Simulation summary

Crystal & Space group & Case & Method & Remark & Result \\
\hline
Ge & - & H-As pair (H$_{\mathrm{i}}$–As$_{\mathrm{Ge}}$), at the measured lattice, charge 0, atom: Ge with 3 Ge at 2.44 to 2.46 Å and 1 As at 2.47 Å, 2.5 Å from the defect & r2SCAN & - & Bader charge of Ge (ground state) 0.11 e; change in the Bader charge of Ge (from the perfect crystal) 0.11 e \\
HCO(a) → CH(a) + O(a) on the Rh(111) surface with a preadsorbed carbon density of 4.0 atoms/nm² & - & 1.01 nm² surface supercell & harmonic transition-state theory on RPBE//rev-vdW-DF2 & the layer rearranges into a higher form than its reference, and a lower one may exist & log10 of the forward rate constant in s⁻¹ (200 °C) -3.7; log10 of the forward rate constant in s⁻¹ (300 °C) -0.8; log10 of the forward rate constant in s⁻¹ (400 °C) 1.2; log10 of the backward rate constant in s⁻¹ (300 °C, per site at unit coverages) -0.1 \\
dissociative attachment process e + LuH$_3$ → H⁻ + LuH$_2$ in the gas phase & - & - & ωB97M-V//ωB97X-D3(BJ) & not checked against measurements & thermochemical threshold energy at 0 K 2.37 eV \\
zinc-blende Si$_{0.5}$Ge$_{0.5}$ & - & Nb on the Si site, ordered compound, not a random alloy, M$_{tot}$(q = 0) = 1 μB, M$_{tot}$(q = -1) = 2 μB & r2SCAN + one-dimensional multiphonon theory with HSE06 coupling & other routes probably dominate; such values missed their lab check badly, and real capture can be far faster & direct multiphonon capture cross-section at 300 K (hole capture at charge -1) 2.2e-24 cm² \\
low-cristobalite SiO$_2$(101) with single (non-geminal) silanols at an areal density of 4.9 nm⁻² & - & ordered monolayer of the silanetriol C11H27NO3Si (O-H* + R-Si(OH)3 → O-Si(OH)2R* + H2O, R = 11-aminoundecyl) & optB88-vdW on rev-vdW-DF2 geometries & not checked against measurements; the silanes aren't cross-linked; a small difference, which magnifies errors & reaction energy per added molecule (on going from 2.45 to 4.90 per nm², negative if favourable) -2.0 eV \\
unsaturated Ga bond with As_2O back-bonds near the interface of Al$_2$O$_3$ on cation-terminated In$_{0.5}$Ga$_{0.5}$As(001) & - & 0.5 Å into the In0.5Ga0.5As from interface 2, the lower cation-terminated (001) face of In0.5Ga0.5As against Al2O3, total charge 0, reaction: Ga• + H2 → Ga-H + H & r2SCAN & one path at one site in one model; the released atom ends up bonded, not free; the end is hardly a minimum; not checked against measurements & reverse barrier 0.02 eV \\
TaN & P-62m & interstitial O, most stable site, O next to 4 Ta and 6 N, O taken from O2 gas & r2SCAN+rVV10 on rescaled r2SCAN geometries & not checked against measurements & solution energy (without zero-point energy) -2.49 eV; solution energy (with zero-point energy from r2SCAN) -2.42 eV \\
non-crystalline In–Ga–Zn oxide with [In]:[Ga]:[Zn] = 2:2:1 & - & In atom (bonded to 6 O at 2.09 to 2.33 Å), quenched, defect-free, sample ID 3 & HSE06 on r2SCAN geometries & such values missed their lab check, which had only other elements; a learned potential made the glass & quadrupole coupling C_Q of ¹¹⁵In -158 MHz \\